First-principles data

r2SCAN with half a core hole run on amorphous indium zinc oxide with an atomic In:Zn ratio of 2:1, O atom (neighbours In at 2.14 Å (which has 5 O), In at 2.17 Å (6 O), In at 2.19 Å (5 O), In at 2.25 Å (5 O); 2.91 Å from the defect) at an O vacancy (charge +2; the missing O was bonded to 2 In and 2 Zn; nearest metals Zn at 2.0 Å, In at 2.2 Å, Zn at 2.3 Å, In at 2.4 Å and In at 3.6 Å) (remark: such values missed their lab check; a learned potential made the glass; includes a lasting rearrangement of the glass) finished: O K-edge XAS onset shift vs. the same atom in the defect-free structure = 0.02 eV, change in oxygen K-edge X-ray absorption centroid energy from that of the same atom without the defect = -0.15 eV
r2SCAN with a full core hole run on amorphous indium zinc oxide with an atomic In:Zn ratio of 5:1, O atom (neighbours Zn at 2.04 Å (which has 4 O), In at 2.07 Å (5 O), In at 2.16 Å (6 O), In at 2.52 Å (6 O); 2.38 Å from the defect) at an O vacancy (charge +2; the missing O was bonded to 4 In; nearest metals In at 2.4 Å, In at 2.4 Å, In at 2.5 Å, In at 2.6 Å and Zn at 3.7 Å) (remark: such values missed their lab check; a learned potential made the glass) finished: O K-edge XAS onset shift vs. the same atom in the defect-free structure = -0.53 eV, change in oxygen K-edge X-ray absorption centroid energy from that of the same atom without the defect = -0.18 eV